Computed values

FeGa5 intermetallic (I4/mcm) | OFR2 | density of states within about 0.4 eV of the Fermi level 0.535 states/eV per atom | spin polarisation near the Fermi level -33.00 % | largest spin moment on one atom 1.086 μB
Sr2CaPt4Ga3 intermetallic (C222) | HSE03 | density of states within about 0.4 eV of the Fermi level 0.407 states/eV per atom
SrAg6Sn2 (P4/mmm) | r2SCAN meta-GGA | density of states within about 0.4 eV of the Fermi level 0.282 states/eV per atom
La2ScPdO6 (C2/m), F substituting for O (4-fold site), 1 in 18 | DFT (PBEsol) | density of states within about 0.4 eV of the Fermi level 0.245 states/eV per atom
FeCoNiAl intermetallic (F-43m) | rMS-RPBEl | density of states within about 0.4 eV of the Fermi level 0.771 states/eV per atom | spin polarisation near the Fermi level -59.36 % | largest spin moment on one atom 2.975 μB
Mg9LaRh3 intermetallic (P-1), neutral vacancy on the Rh sublattice (next to 10 Mg), calculated in a cell of 26 atoms | r2SCAN meta-GGA | density of states within about 0.4 eV of the Fermi level 0.593 states/eV per atom
Ni3AuPb6 intermetallic (C2/m) | DFT (PBEsol) | density of states within about 0.4 eV of the Fermi level 0.500 states/eV per atom
Ag4Cu intermetallic (P4/mmm), Mg-on-Ag substitution (site 5 of 5), with 12.5% magnesium | HSE06 hybrid DFT (remark: doubtful: it relaxed to a cell whose proportions differ from the given one's by over 8%) | density of states within about 0.4 eV of the Fermi level 0.249 states/eV per atom
vanadium germanide V7Ge (Pm-3), As-on-Ge substitution, 1/4 substitution | HSE06 hybrid DFT | density of states within about 0.4 eV of the Fermi level 0.621 states/eV per atom
ordered MoAs0.5P0.5 (P-6m2) | r²SCAN+D3(BJ)-ATM | density of states within about 0.4 eV of the Fermi level 0.413 states/eV per atom
hcp Ag (P63/mmc) | TM | density of states within about 0.4 eV of the Fermi level 0.283 states/eV per atom
Sc2NiIn8 (P4/mmm), neutral Sc vacancy, 33-atom cell | HISS | density of states within about 0.4 eV of the Fermi level 0.318 states/eV per atom
Ti5Co6Cu intermetallic (Immm) | vdW-DF-cx | density of states within about 0.4 eV of the Fermi level 0.889 states/eV per atom
zirconium gold carbide Zr3AuC (Cmcm), neutral Au-on-Zr antisite (14-fold site), calculated in a cell of 30 atoms | SG4 | density of states within about 0.4 eV of the Fermi level 0.715 states/eV per atom
HfZr2TiN4 (P-6m2), W substituting for Ti, 1 in 4 | r2SCAN meta-GGA | density of states within about 0.4 eV of the Fermi level 0.309 states/eV per atom
CaScMg4Cu4 intermetallic (P-1) | DFT-LDA | density of states within about 0.4 eV of the Fermi level 0.514 states/eV per atom
tantalum iron arsenide TaFeAs (Pnma), neutral vacancy on the Fe sublattice, calculated in a cell of 24 atoms | r2SCAN meta-GGA | density of states within about 0.4 eV of the Fermi level 0.558 states/eV per atom
CaPd6Bi intermetallic (P4/mmm), Eu-on-Ca substitution, 1/4 substitution | r2SCAN meta-GGA | density of states within about 0.4 eV of the Fermi level 0.608 states/eV per atom | spin polarisation near the Fermi level 27.45 % | net spin moment of the cell 6.621 μB | largest spin moment on one atom 6.290 μB
MgZr6Sn intermetallic (P-6m2), neutral vacancy on the Zr sublattice (site 2 of 2), calculated in a cell of 24 atoms | r2SCAN meta-GGA | density of states within about 0.4 eV of the Fermi level 0.929 states/eV per atom
V5InBC (Imm2) | r²SCAN+D3(BJ) | density of states within about 0.4 eV of the Fermi level 0.534 states/eV per atom | energy of mixing from V5InC2 and V5InB2 in the Immm structure -7.792 meV/atom
Ni3In7 (Im-3m) | SG4 | density of states within about 0.4 eV of the Fermi level 0.296 states/eV per atom
Ni2AgSn4 (R-3m), Pt substituting for Ni, 1 in 8 | AM05 | density of states within about 0.4 eV of the Fermi level 0.369 states/eV per atom
Sr3Pt4Zn4 intermetallic (Immm) | HSE06 hybrid DFT (remark: doubtful) | density of states within about 0.4 eV of the Fermi level 0.278 states/eV per atom
HfZr4Zn3 intermetallic (P4/mmm) | HSE06 hybrid DFT (remark: doubtful: it relaxed to a cell whose proportions differ from the given one's by over 8%) | density of states within about 0.4 eV of the Fermi level 0.579 states/eV per atom
Pt2Si (I4/mmm), Sb substituting for Pt, 1 in 16 | HSE06 hybrid DFT | density of states within about 0.4 eV of the Fermi level 0.279 states/eV per atom
calcium rhodium nitride CaRhN (P42/mmc), neutral interstitial C atom, calculated in a cell of 24 atoms | DFT-LDA | density of states within about 0.4 eV of the Fermi level 0.422 states/eV per atom
Nb3Au2 intermetallic (I4/mmm) | HSE06 hybrid DFT | density of states within about 0.4 eV of the Fermi level 0.492 states/eV per atom
tantalum niobium nitride TaNb2N3 (P-3m1), neutral vacancy on the N sublattice (site 2 of 4), calculated in a cell of 48 atoms | r²SCAN+SOC | density of states within about 0.4 eV of the Fermi level 0.219 states/eV per atom
hafnium zirconium nitride HfZr6N7 (C2/m), neutral vacancy on the Zr sublattice (site 1 of 3), calculated in a cell of 28 atoms | TM | density of states within about 0.4 eV of the Fermi level 0.287 states/eV per atom
ZrTiSe3Te (P3m1), Hf-on-Ti substitution, 1/4 substitution | DFT-LDA (remark: doubtful) | density of states within about 0.4 eV of the Fermi level 0.305 states/eV per atom
ordered Hf3.5Zr0.5N3 (Pm), neutral interstitial O atom, calculated in a cell of 28 atoms | HSE06 hybrid DFT | density of states within about 0.4 eV of the Fermi level 0.251 states/eV per atom
titanium molybdenum selenide TiMoSe4 (Cm), neutral Mo-on-Ti antisite, calculated in a cell of 36 atoms | HSE06+D3(BJ) | density of states within about 0.4 eV of the Fermi level 0.320 states/eV per atom